Calculated properties

Compound  Case  Theory  Remark  Luminescence band maximum for radiative capture of a hole by the defect with charge 0 [eV]
cubic diamond (C)  K at an interstitial site (K_i)  r2SCAN with HSE06 band edges  the carriers may be the host's own; a lower state may be missing; not converged with the cell's size; such peaks were too low in GaN  2.61
anatase (O2Ti)  vanadium on the Ti site  r2SCAN with HSE06 band edges  such peaks were too low in GaN; this method missed its lab check on levels  1.75